DFT results

MACE-MPA-0 (machine-learned potential) predicts that orthorhombic La$_2$NbO$_7$Sc (Ama2) has a K$_0$ of 112 GPa.

r2SCAN gives cubic CdCl$_3$Cs a K$_0$ of 36 GPa.

LDA gives sodium molybdenum sulfide (NaMoS₃) (Pm3̄m, no. 221) a K$_0$ of 97 GPa.

rigid-ion Morse (force field) predicts that rhombohedral NiO$_6$Ti$_2$Zn (R3) has a K$_0$ of 171 GPa.

PET-OMat-S (machine-learned potential) predicts that TiPtSi4 (R-3m) has a K$_0$ of 121 GPa.

PBEsol gives tetragonal ordered Cd$_{0.5}$Zn$_{0.5}$Cl$_2$ (I$\bar{4}$) a K$_0$ of 9 GPa.

PET-MAD-S 1.6 (machine-learned potential) gives HfC (P63mc) (remark: doubtful: the cell is unstable against strain in DFT) a K$_0$ of 154 GPa. When HfC (B1 NaCl, Fm-3m) is measured, the bulk modulus is 242 GPa (298 K).

LDA gives cubic ordered Sn$_{0.375}$Si$_{0.625}$ (P$\bar{4}$3m) a K$_0$ of 73 GPa.

PET-OMat-S (machine-learned potential) gives orthorhombic O$_8$TaV$_3$ (Cmmm) a K$_0$ of 221 GPa.

PBE predicts that orthorhombic HfO$_8$Si$_2$Sn (Cmmm) has a K$_0$ of 229 GPa.

PBEsol predicts that cubic PS$_3$Y$_4$ (Pm$\bar{3}$m) has a K$_0$ of 103 GPa.

PBE gives tetragonal NiRuSi$_2$Zr (I$\bar{4}$m2) a K$_0$ of 183 GPa.

PBEsol predicts that tetragonal CHfNTi (P4/mmm) has a K$_0$ of 266 GPa.

SevenNet-l3i5 (machine-learned potential) gives orthorhombic TaTiW (Imma) a K$_0$ of 185 GPa.

LDA predicts that tetragonal In$_3$Mg (I4/mmm) has a K$_0$ of 47 GPa.

PET-OMat-S (machine-learned potential) gives HfZrSi3Ge (Cm) a K$_0$ of 117 GPa.